Calculated properties

MS1 predicts that a neutral chromium-site vacancy in AlPt2Cr in P4/mmm, No. 123 (supercell size: 32 atoms) has an average DOS within approximately ±0.4 eV of the Fermi level of 0.458 states/eV per atom, a spin polarisation near the Fermi level of 33.60 %, a total spin moment m_s of the cell of 26.02 Bohr magnetons and a largest local spin magnetic moment μ_spin of 3.384 Bohr magnetons. PBEsol gives indium replacing palladium (11-fold site) in Pd2Ge in P31m, No. 157 (site fraction 1/18) a ΔE_sub of 0.92 eV.